GaB3N3P (space group P3m1)
functional: PBE+D3(BJ)
average DOS within approximately ±0.2 eV of the Fermi level: 0.173 states/eV per atom